Simulation summary

Q: What does r2SCAN ΔSCF on r2SCAN+rVV10 geometries give for a C atom (in C2H5S, which has no bond to the surface; bonded to 2 H, C and S) of the adsorbed product of the step OH* + EtSH → SEt* + H2O on hydroxylated MgO(111), with 13.1 bridging OH per nm² (coverage 1.09 per nm²) (remark: not checked against measurements; the product may have lower forms)?
A: The core-level C 1s binding-energy shift (relative to C bonded to 2 H, C and S in gaseous EtSH) is -3.29 eV, the initial-state part of the C 1s shift (relative to C bonded to 2 H, C and S in gaseous EtSH) is -1.97 eV and the final-state (screening) part of the C 1s shift (relative to C bonded to 2 H, C and S in gaseous EtSH) is -1.32 eV.

Task: estimate the r2SCAN ΔSCF on r2SCAN+rVV10 geometries result for a C atom (in C2H6N; bonded to 3 H and N) of reacted Sn(NMe2)4 (split into C6H18N3Sn (on Al and Ru) and C2H6N (on Al and Ru)) on clean RuAl(110) (adsorption density 1.00 nm⁻²) (remark: not checked against measurements; other products may be lower).
Answer: ΔBE(C 1s) relative to C bound to 3 H and N in TDMASn vapor after adding the pre-adsorption work function φ -1.09 eV, C 1s initial-state CLS (vs. C bonded to 3 H and N in gas-phase TDMASn, adsorbate-free surface work function added) 1.15 eV and final-state (screening) part of the C 1s shift (relative to C bonded to 3 H and N in gaseous Sn(NMe2)4, after adding the adsorbate-free surface's work function) -2.24 eV

Task: estimate the HSE06 ΔSCF on r2SCAN+rVV10 geometries result for a C atom (in CHO2; bonded to H and 2 O) of reacted HCOOH (split into CHO2 (on Hf) and H (on O)) on hydroxyl-terminated monoclinic HfO2 (-111) (terminal OH: 2.3 nm⁻², bridging OH: 2.3 nm⁻², H2O: 2.3 nm⁻²) (adsorption density 0.76 nm⁻²) (remark: not checked against measurements; other products may be lower; less sure, as electrons probably drifted into a level that the hole pulls down).
Answer: C 1s core-level shift relative to C bonded to H and 2 O in gas-phase HCOOH -2.11 eV

Task: estimate the PBEsol ΔSCF on r2SCAN+rVV10 geometries result for a C atom (in C4H10Ga; bonded to 3 H and C; one of 2 alike) of the adsorbed product of the step O-H* + GaEt3 → O-GaEt2* + C2H6 on α-cristobalite SiO2(101) slab with single (Q3) silanols at a coverage of 4.9 nm⁻² (adsorption density 0.61 nm⁻²) (remark: not checked against measurements; the product may have lower forms).
Answer: C 1s binding energy shift relative to C bonded to 3 H and C in gas-phase GaEt3 -0.51 eV

Q: What does r2SCAN ΔSCF on r2SCAN+rVV10 geometries give for a C atom (bonded to 2 H, C and S) of intact adsorbed EtSH on bare Si(100) slab with p(2×2) dimer buckling (adsorption density 0.85 nm⁻²) (remark: not checked against measurements; at best metastable, as a reacted form is lower; less sure, as electrons probably drifted into a level that the hole pulls down)?
A: The core-level C 1s binding-energy shift (relative to C bonded to 2 H, C and S in gaseous EtSH) is -0.80 eV and the final-state (screening) part of the C 1s shift (relative to C bonded to 2 H, C and S in gaseous EtSH) is -2.26 eV.

Q: What does HSE06 ΔSCF on r2SCAN+rVV10 geometries give for a C atom (bonded to 3 H and N; one of 4 alike) of intact adsorbed Zr(NEtMe)4 on bare alpha-Al2O3 (0001) (adsorption density 0.73 nm⁻²) (remark: not checked against measurements)?
A: The C 1s photoemission binding-energy shift ΔEb from the C site bonded to 3 H and N in an isolated TEMAZr molecule is -0.22 eV.

Q: What does RPBE ΔSCF on r2SCAN+rVV10 geometries give for a C atom (bonded to 3 H and C, and to Ru of the surface) of intact adsorbed acetylacetone (enol) on adsorbate-free Ru (0001) facet (adsorption density 0.99 nm⁻²) (remark: not checked against measurements)?
A: The core-level C 1s binding-energy shift (relative to C bonded to 3 H and C in gaseous Hacac, 1.50 Å from its heavy neighbour, after adding the adsorbate-free surface's work function) is -0.95 eV.

Task: estimate the r2SCAN ΔSCF on r2SCAN+rVV10 geometries result for a C atom (bonded to 3 H and C; 2.8 Å above the adsorbate-free surface's top heavy atom; one of 2 alike) of intact adsorbed tBuCOOH on clean TiN(100) (adsorption density 0.86 nm⁻²) (remark: not checked against measurements; at best metastable, as a reacted form is lower; the hole is probably overscreened in this small cell).
Answer: core-level C 1s binding-energy shift (relative to C bonded to 3 H and C in gaseous tBuCOOH, after adding the adsorbate-free surface's work function) -2.08 eV and final-state (screening) part of the C 1s shift (relative to C bonded to 3 H and C in gaseous tBuCOOH, after adding the adsorbate-free surface's work function) -1.98 eV

Task: estimate the RPBE ΔSCF on r2SCAN+rVV10 geometries result for a C atom (bonded to 2 H and 2 C) of intact adsorbed Si(nPr)(OMe)3 on adsorbate-free Cu (111) facet (adsorption density 0.67 nm⁻²) (remark: not checked against measurements).
Answer: core-level C 1s binding-energy shift (relative to C bonded to 2 H and 2 C in gaseous Si(nPr)(OMe)3, after adding the adsorbate-free surface's work function) -0.91 eV

Q: What does HSE06 ΔSCF on r2SCAN+rVV10 geometries give for a C atom (bonded to 2 O and C) of intact adsorbed acetic acid on bare Ge(100) slab with p(2×2) dimer buckling (adsorption density 0.78 nm⁻²) (remark: not checked against measurements; less sure, as electrons probably drifted into a level that the hole pulls down)?
A: The BE(C 1s) − BE(C 1s, C bonded to 2 O and C in AcOH gas) is -1.75 eV.

Task: estimate the r2SCAN ΔSCF on r2SCAN+rVV10 geometries result for a C atom (bonded to 3 H and Al) of intact adsorbed AlMe2Cl on adsorbate-free Ir (111) facet (adsorption density 0.98 nm⁻²) (remark: not checked against measurements; partly dissociated, with a bond stretched by over 18%).
Answer: ΔBE(C 1s) vs. C bonded to 3 H and Al in AlMe2Cl(g) (adsorbate-free surface work function added) -1.50 eV, initial-state part of the C 1s shift (relative to C bonded to 3 H and Al in gaseous AlMe2Cl, after adding the adsorbate-free surface's work function) 0.42 eV and final-state (screening) part of the C 1s shift (relative to C bonded to 3 H and Al in gaseous AlMe2Cl, after adding the adsorbate-free surface's work function) -1.92 eV

Task: estimate the RPBE ΔSCF on r2SCAN+rVV10 geometries result for a C atom (in C8H10O2Ru; bonded to 3 H and C; one of 2 alike) of the adsorbed product of the step Ru(dmbd)(CO)3 → Ru(dmbd)(CO)2* + CO* (dmbd = 2,3-dimethylbutadiene) on bare Mo(110) (coverage 0.89 per nm²) (remark: not checked against measurements; the product may have lower forms; a charge-transfer final state, so the main line may lie higher).
Answer: core-level C 1s binding-energy shift (relative to C bonded to 3 H and C in gaseous Ru(dmbd)(CO)3, after adding the adsorbate-free surface's work function) -1.49 eV

Q: What does PBEsol ΔSCF on r2SCAN+rVV10 geometries give for a C atom (in C10H10Hf; bonded to H, 2 C and Hf, and to W of the surface) of reacted HfCp2Me2 (split into C10H10Hf (on W) and 2 × CH3 (on W)) on adsorbate-free W (110) facet (adsorption density 0.88 nm⁻²) (remark: not checked against measurements; other products may be lower)?
A: The core-level C 1s binding-energy shift (relative to C bonded to H, 2 C and Hf in gaseous HfCp2Me2, after adding the adsorbate-free surface's work function) is -0.53 eV.

Q: What does PBEsol ΔSCF on r2SCAN+rVV10 geometries give for a C atom (in C4F6, which has no bond to the surface; bonded to 2 F and 2 C; one of 2 alike) of reacted octafluorocyclobutane (split into C4F6 (with no bond to the surface) and 2 × F (on Si)) on clean (010) face of orthorhombic NiSi (Pnma, shortest axis b) (adsorption density 0.89 nm⁻²) (remark: not checked against measurements; the thin slab distorts; the surface is metastable, as it has a lower form; other products may be lower; a charge-transfer final state, so the main line may lie higher)?
A: The core-level C 1s binding-energy shift (relative to C bonded to 2 F and 2 C in gaseous C4F8, after adding the adsorbate-free surface's work function) is -1.97 eV.

Task: estimate the r2SCAN ΔSCF on HSE06 geometries result for a C atom (bonded to 1 C at 1.30 Å and 2 Si at 1.83 Å; bonded to the added C; 6.1 Å into the 4H-SiC from the interface at the C face (000-1) of 4H-SiC) at interstitial C (charge +1; spin moment 1 μB; 5.3 Å into the 4H-SiC from the interface at the C face (000-1) of 4H-SiC) in a stack of SiO2 on the {0001} faces of 4H-SiC (remark: atoms' shifts narrowly missed their lab check; one small model of the interface; the mean of any spin-split line; includes a move of the unpaired electrons, which photoemission may not show).
Answer: C 1s core-level shift relative to the mean binding energy inside defect-free 4H-SiC 1.01 eV

Q: What does HSE06 ΔSCF on r2SCAN+rVV10 geometries give for a C atom (in C6H6N; bonded to H and 2 C; one of 5 alike) of the adsorbed product of the step OH* + aniline → NHPh* + H2O on hydroxylated (0001) surface of wurtzite ZnO with 5.6 bridging OH groups per nm² (adsorption density 0.92 nm⁻²) (remark: not checked against measurements; the slab has an unscreened polarization field; the product may have lower forms)?
A: The core-level C 1s binding-energy shift (relative to C bonded to H and 2 C in gaseous aniline, 1.39 and 1.40 Å from its heavy neighbours) is -2.41 eV.

Q: What does r2SCAN ΔSCF on r2SCAN+rVV10 geometries give for a C atom (in C4H11NSi; bonded to 2 H and Si, and to Si of the surface) of reacted SiMe3(NMe2) (split into C4H11NSi (on N and Si), H (on N) and CH3 (on Si)) on clean β-Si3N4(0001) slab (adsorption density 0.67 nm⁻²) (remark: not checked against measurements; the surface is metastable, as it has a lower form; other products may be lower)?
A: The C 1s core-level shift (CLS) from the C site with 3 H and one Si as nearest neighbors in an isolated DMATMS molecule is -0.14 eV, the C 1s core-electron binding-energy shift excluding final-state relaxation, relative to C coordinated by 3 H and Si in gas-phase SiMe₃(NMe₂) is 1.77 eV and the final-state component of the C 1s CLS vs C bonded to 3 H and Si in Me3SiNMe2(g) is -1.91 eV.

Task: estimate the RPBE ΔSCF on r2SCAN+rVV10 geometries result for a C atom (in C2CoNO3; bonded to O and Co, and to Rh of the surface; one of 2 alike) of reacted Co(CO)3(NO) (split into C2CoNO3 (on Rh) and CO (on Rh)) on bare Rh(111) (coverage 1.01 per nm²) (remark: not checked against measurements; other products may be lower).
Answer: carbon 1s binding energy plus the work function of the adsorbate-free surface, relative to the 1s binding energy of carbon bonded to oxygen and cobalt in Co(CO)3(NO) vapor -3.08 eV

Task: estimate the PBEsol ΔSCF on r2SCAN+rVV10 geometries result for a C atom (bonded to 3 H and N; one of 2 alike) of intact adsorbed SiMe3(NMe2) on hydroxylated anatase TiO2(001) surface (4.7 terminal OH/nm²) (adsorption density 0.78 nm⁻²) (remark: not checked against measurements; the real surface's full reconstruction is left out; at best metastable, as a reacted form is lower).
Answer: C 1s core-level shift (CLS) from the C site with 3 H and one N as nearest neighbors in an isolated DMATMS molecule -0.65 eV

Q: What does r2SCAN ΔSCF on r2SCAN+rVV10 geometries give for a C atom (in C8H25N4Sn; bonded to 3 H and N; one of 8 alike) of reacted Sn(NMe2)4 (turned into C8H25N4Sn (with H from the slab, on Ga and O)) on amorphous InGaZnO4 with a surface OH density of 6.9 nm⁻² (adsorption density 0.86 nm⁻²) (remark: not checked against measurements; one small patch, and a learned potential made the glass; the surface is metastable, as it has a lower form; other products may be lower)?
A: The ΔEB(C 1s) vs. gas-phase Sn[N(CH3)2]4 (C bonded to 3 H and N) is -0.20 eV, the C 1s XPS binding energy shift due to initial-state effects, relative to C attached to 3 H and N in tetrakis(dimethylamino)tin (TDMASn) vapor is 0.82 eV and the final-state (screening) part of the C 1s shift (relative to C bonded to 3 H and N in gaseous Sn(NMe2)4) is -1.02 eV.

Task: estimate the r2SCAN ΔSCF on r2SCAN+rVV10 geometries result for a C atom (bonded to 2 O and C, and to Si of the surface) of intact adsorbed acetic acid on clean C54-TiSi2(001) slab (adsorption density 0.64 nm⁻²) (remark: not checked against measurements; the thin slab distorts; the surface is metastable, as it has a lower form).
Answer: C 1s CLS (reference: C bonded to 2 O and C in AcOH gas, adsorbate-free surface WF added) -4.22 eV, initial-state component of the C 1s binding-energy shift with respect to C bonded to 2 O and another C in the free AcOH molecule (vacuum-referenced by adding the adsorbate-free surface's work function) -0.48 eV and ΔBE_final-state(C 1s) relative to C bonded to 2 O and C in AcOH(g) after adding Φ of the adsorbate-free surface -3.74 eV

Task: estimate the RPBE ΔSCF on r2SCAN+rVV10 geometries result for a C atom (in C2H5; bonded to 3 H and C) of reacted GaEt3 (split into C4H10Ga (on Co and Si) and C2H5 (on Si)) on (111)-oriented CoSi2 with a bare surface ending in the atomic planes Si, Co, Si (adsorption density 0.91 nm⁻²) (remark: not checked against measurements; other products may be lower).
Answer: ΔBE (C 1s, adsorbate-free surface WF added) vs. C bonded to 3 H and C in TEGa gas -1.24 eV